First-principles data

Task: estimate the BEEF-vdW on rev-vdW-DF2 geometries result for an ordered monolayer of the amine C12H27N (R-NH2 → RNH2*, R = dodecyl) on adsorbate-free rutile-type GeO2(110) (molecular coverage 2.8 nm⁻², 1 per periodic cell) (remark: this kind of calculation missed its lab check; sensitive to the slab's thickness; such changes were mostly too negative).
Answer: ΔΦ (vacuum level shift, no band bending) -2.75 eV

Q: What does BEEF-vdW on rev-vdW-DF2 geometries give for an ordered monolayer of the alcohol C18H38O (R-OH → RO* + H*, R = octadecyl, H* on a surface anion) on clean β-Ga2O3(010) (molecular coverage 2.91 nm⁻², 2 per periodic cell) (remark: this kind of calculation missed its lab check; such changes were mostly too negative)?
A: The ΔΦ (vacuum level shift, no band bending) is -1.37 eV.

Task: estimate the r2SCAN+rVV10 on rev-vdW-DF2 geometries result for an ordered monolayer of the phosphonic acid C18H39O3P (R-PO(OH)2 → RPO3H* + H*, R = octadecyl, H* on a surface anion) on clean GaN(10-10) (molecular coverage 4.06 nm⁻², 2 per periodic cell) (remark: this kind of calculation missed its lab check; such changes were mostly too negative; protons moved, so the layer isn't quite the equation's product).
Answer: ΔΦ (vacuum level shift, no band bending) 0.38 eV

Task: estimate the BEEF-vdW on rev-vdW-DF2 geometries result for an ordered monolayer of the phosphonic acid C6H6F9O3P (R-PO(OH)2 → RPO3H* + H*, R = 1H,1H,2H,2H-perfluorohexyl, H* on a surface anion) on adsorbate-free rutile-type TiO2(110) (molecular coverage 2.09 nm⁻², 2 per periodic cell) (remark: this kind of calculation missed its lab check; sensitive to the slab's thickness; such changes were mostly too negative).
Answer: ΔΦ (vacuum level shift, no band bending) 0.07 eV